At the HSE06+SOC level, the InAs0.875Sb0.125/In0.5625Al0.4375As heterojunction on a (001) GaSb substrate shows a CBO (In0.5625Al0.4375As relative to InAs0.875Sb0.125) of 0.527 eV, a VBO (InAs0.875Sb0.125 relative to In0.5625Al0.4375As) of 0.225 eV, a calculated band gap Eg of InAs0.875Sb0.125 of 0.135 eV and a calculated band gap Eg of In0.5625Al0.4375As of 0.887 eV.
At the r2SCAN+rVV10 level, hexagonal Nb3Se4 (10-10) grown on trigonal CdAs2O6 (10-10) shows a smallest cross-interface atomic separation of 1.91 Å and an interface dipole of -2.69 eV.
According to DFT (r2SCAN), a film of La3Pt on ZrO2 (remark: a learned potential made the glass) has an electrode work function (WF) after interface cleavage of 2.71 eV.
At the r2SCAN+rVV10 level, P63mc CdBr2(0001) [4H polytype] on Fm-3m RbBr(100) shows a work of separation W_sep of 0.178 J m-2, a smallest cross-interface atomic separation of 3.72 Å and an interface dipole of 0.0502 eV.
At the r2SCAN+rVV10 level, F-43m ZnSe(110) on Pm-3m K3OI(100) shows a work of separation W_sep of 0.678 J m-2, a smallest cross-interface atomic separation of 1.84 Å and an interface dipole of 1.87 eV.
According to r2SCAN+rVV10 with HSE06 band edges, α-Pt2Si (100) on tetragonal Ba2PbO4 (001) (remark: this method failed a lab check: a barrier's change between two metals on one substrate) has an n-type SBH of 0.0234 eV and a p-type SBH of 2.39 eV.
According to r2SCAN+rVV10, tetragonal GeO2 (110) grown on monoclinic AlNbO4 (001) has a work of separation W_sep of 0.918 J m-2, a smallest cross-interface atomic separation of 1.85 Å and an interface dipole of 1.11 eV.
At the r2SCAN+rVV10 level, orthorhombic SrNbO3 (100) grown on cubic MgAl2O4 (110) shows a smallest cross-interface atomic separation of 1.84 Å and an interface dipole of -0.593 eV.
At the HSE06+SOC level, the InAs0.5625P0.4375/In0.75Al0.25As0.5P0.5 heterojunction on a (001) InP substrate shows a CBO (In0.75Al0.25As0.5P0.5 relative to InAs0.5625P0.4375) of 0.366 eV, a VBO (InAs0.5625P0.4375 relative to In0.75Al0.25As0.5P0.5) of 0.245 eV, a calculated band gap Eg of InAs0.5625P0.4375 of 0.767 eV and a calculated band gap Eg of In0.75Al0.25As0.5P0.5 of 1.38 eV.
According to DFT (r2SCAN), a film of Pt3Os on ZrO2 (remark: a learned potential made the glass) has an electrode work function (WF) after interface cleavage of 5.23 eV and a W_sep (unrelaxed) of 1.55 J m-2.
At the r2SCAN+rVV10 with HSE06 band edges level, a cubic GaAs (110)/hexagonal MoSe2 (0001) junction shows a VBO (GaAs relative to MoSe2) of 0.128 eV and a CBO (GaAs relative to MoSe2) of 0.0321 eV.
According to HSE06+SOC, the GaN/AlN heterojunction on a (10−10) Al0.5Ga0.5N substrate (remark: this method failed a lab check: barrier for holes) has a VBO (GaN relative to AlN) of 0.911 eV. Experiment gives the interface of AlN with GaN a valence band offset of 0.7 eV (in size, (0001) face).
According to r2SCAN+rVV10, trigonal MgCl2 (0001) grown on tetragonal PtS (100) has a work of separation W_sep of 0.428 J m-2, a smallest cross-interface atomic separation of 2.62 Å and an interface dipole of -1.25 eV.
At the r2SCAN+rVV10 level, cubic CaS (100) grown on 1:2 ordered perovskite Ba3MgNb2O9 (01-11) shows a work of separation W_sep of 1.62 J m-2, a smallest cross-interface atomic separation of 2.47 Å and an interface dipole of 0.0234 eV.
According to r2SCAN+rVV10, the Ru (0001)/Ca-terminated orthorhombic perovskite-structured CaSnO3 (010) interface (remark: this method failed a lab check: a work of adhesion's change between two substrates) has a work of separation W_sep of 1.21 J m-2, a work of adhesion Wad (at most 2γ_metal) of 1.21 J m-2 and a Young–Dupré contact angle of 129 deg.
According to r2SCAN+rVV10, cubic MgS (100) grown on trigonal CaMg2N2 (0001) has a work of separation W_sep of 0.514 J m-2, a smallest cross-interface atomic separation of 2.13 Å and an interface dipole of 0.538 eV.